Calculated properties

With r2SCAN meta-GGA, we obtain for an O atom (bonded to 4 In; 3.82 Å from the defect) at an O vacancy holding two H (charge 0; as two H on metals; the missing O was bonded to 1 In, 1 Ga and 1 Zn; nearest metals Zn at 1.9 Å, Ga at 1.9 Å, In at 2.3 Å, Zn at 3.4 Å and Zn at 3.5 Å) in amorphous InGaZnO_x (In/Ga/Zn molar ratio 5/1/6) (remark: such values missed their lab check; a learned potential made the glass) a C_Q (e²qQ/h) of ¹⁷O of 2.00 MHz and a quadrupole asymmetry parameter η of 0.58.
With ωB97M-V//ωB97X-D3(BJ), we obtain for the RuH2(PF3)3 + PF3 dissociation channel of the isolated RuH2(PF3)4 molecule (remark: not checked against measurements) a BDE at 0 K of 1.88 eV.